tetragonal Hf0.5Zr0.5O2 in P42/nmc with Y at 6.25% of the cation sites, compensating O vacancies at 1.56% and non-compensating O vacancies at 1.56% of the O sites (zero stress, one Hf15Zr15Y2O62 special quasirandom structure (SQS)) was studied in r2SCAN+rVV10, where its mean Born effective charge of Y equals 3.97 e, its mean Born effective charge of Hf equals 5.32 e, its mean Born effective charge of Zr equals 5.25 e and its mean Born effective charge of O equals -2.68 e.

Y-doped, O-deficient tetragonal ZrO2 (P42/nmc) with Y on 6.25% of cation sites and compensating vacancies on 1.56% of O sites (Zr30Y2O63 SQS supercell, one configuration, matched to the polar phase's (001) plane at -2% biaxial strain, own lowest-energy orientation) was studied in r2SCAN+rVV10, where its mean Born effective charge of Y equals 4.00 e, its mean Born effective charge of Zr equals 5.44 e and its mean Born effective charge of O equals -2.72 e.